Simulation summary

PBEsol run on TiCu3O4 (P2/m) (remark: doubtful: the moment doesn't fit the electron count, so bands are partly filled on this k-mesh) finished: density of states within about 0.4 eV of the Fermi energy = 0.292 states/eV per atom, degree of spin polarisation around EF = -27.67 %, highest spin magnetic moment among all atomic sites = 0.515 μ_B
r2SCAN run on Sr-Zn-In compound Sr2ZnIn2 (C2/m, no. 12), V_Sr^0 defect (8-fold site), 30-site supercell finished: density of states within about 0.4 eV of the Fermi energy = 0.619 states/eV per atom